Calculated properties

With r2SCAN, we obtain for polar orthorhombic ZrO2 with Sn substituting for 18.8% of the cations (zero external stress, one Zr26Sn6O64 SQS supercell, one domain, index 1 for the long axis and 3 for the polar axis, pointing along P relative to fluorite) (remark: not checked against measurements) a stress-form piezoelectric constant (e33) of -2.44 C/m², a stress-form piezoelectric constant (e31) of -3.95 C/m², a stress-form piezoelectric constant (e32) of -2.42 C/m², a stress-form piezoelectric constant (e15) of -0.60 C/m² and a stress-form piezoelectric constant (e24) of 0.46 C/m².